Calculated properties

Crystal & Space group & System & Functional & IP_HSE06 [eV] & HSE06 electron affinity [eV] \\
\hline
layered lithium niobite & - & (11$\bar{2}$0) surface plane, against: water & HSE06, with the vacuum from r2SCAN & 3.53 & 1.11 \\
Ba1 F1 Li1 S1 & P4/nmm & (100) surface plane & HSE06, with the vacuum from r2SCAN & 5.21 & 0.60 \\
Al3 F1 O4 & P$\bar{1}$ & (0001) surface plane & HSE06, with the vacuum from r2SCAN+rVV10 & 10.03 & 1.76 \\
As2 Hg1 O6 & P$\bar{3}$1m & (10$\bar{1}$2) surface plane, against: water & HSE06, with the vacuum from r2SCAN & 8.47 & 5.76 \\
Br4 Na3 Tl1 & Pm$\bar{3}$m & (100) surface plane & HSE06, with the vacuum from r2SCAN+rVV10 & 4.17 & 1.83 \\